First-principles data

A Ga atom (bonded to 5 O; 3.59 Å from the defect) at an O vacancy holding one H (charge +1; as H on metal; the missing O was bonded to 3 Ga; nearest metals Ga at 1.9 Å, Ga at 2.2 Å, Ga at 2.5 Å, Ga at 3.4 Å and Ga at 3.4 Å) in a-In-Ga-O (cation ratio In:Ga = 1:5) was studied in HSE06 on r2SCAN geometries (remark: such values missed their lab check; a learned potential made the glass; includes a lasting rearrangement of the glass), where its C_Q(⁷¹Ga) equals -14.9 MHz.